Computed values

formula	space group	system	method	remark	result
YbAl2Ge2	-	film with its surfaces parallel to the (0001) planes, roughly 14 angstroms thick	r²SCAN	doubtful: the gap is so narrow that the bands may be crossed or inverted; 4f levels left out	calculated direct gap E_g,dir 0.560 eV
monoclinic Te3Se4	C2/m, no. 12	Br_Se center (4-fold site), 1 out of 20	DFT-LDA	-	calculated ε(lowest unoccupied) − ε(highest occupied) 0.000 eV
orthorhombic RbLiCl2(100) slab	Cmcm, no. 63	10.2 Å thick layer	HSEsol	-	electron affinity (EA) 1.3 eV
Zr5Al2Sb	Fmmm	neutral Zr vacancy (14-fold site), 32-atom cell, from the pure elements	LAK	doubtful: it includes the strain energy of another functional's geometry	energy of formation 2.5 eV
monoclinic In5Ga2AsSb6	Cm, no. 8	V_Ga^0 center (next to 1 As and 3 Sb), 42 atoms/cell	r²SCAN+D3(BJ)	doubtful: the moment doesn't fit the electron count, so bands are partly filled on this k-mesh	calculated ε(lowest unoccupied) − ε(highest occupied) 0.000 eV
trigonal HfZr2SnSe8	P-3m1, no. 164	substitutional vanadium impurity at the tin site, 1 out of 4	r²SCAN+rVV10	doubtful: the moment doesn't fit the electron count, so bands are partly filled on this k-mesh	net μ_spin per cell 1.222 μB; max. atomic spin moment m_s 1.449 μB
AgAlSe2	R-3m	(11-20) surface, 5.6 Å film	DFT-LDA	-	E_vac − E_VBM 5.8 eV
HfMoCr4	F-43m	neutral Mo vacancy, 24-atom cell, from the pure elements	BEEF-vdW	-	energy of formation 4.3 eV